Calculated properties

CGe7 (P3m1) was studied in PET-MAD-S 1.6 (machine-learned potential), where its energy of formation equals 0.34 eV per atom.
Within LDA, GeMgO6Ti2 (R3) (remark: doubtful: it includes the strain energy of another functional's geometry) is found to have an energy of formation of -2.86 eV per atom.
Within PBE, BiO4Ta (Cmmm) is found to have an energy of formation of -2.06 eV per atom.
Within PBEsol, BaO8P2W (C2/m) is found to have an energy of formation of -2.38 eV per atom.
Within SevenNet-l3i5 (machine-learned potential), HfN4Ti2Zr (C2/m) is found to have an energy of formation of -1.73 eV per atom.
Within r²SCAN, FeKO6Zr2 (Amm2) (remark: not the ground state; doubtful: it includes the strain energy of another functional's geometry) is found to have an energy of formation of -2.68 eV per atom.
Within PBE, AlGaTe3 (Imma) (remark: doubtful: it includes the strain energy of another functional's geometry) is found to have an energy of formation of -0.14 eV per atom.
Within PBEsol, a nanosheet of ReS3SeW is found to have an energy of formation of -0.53 eV per atom.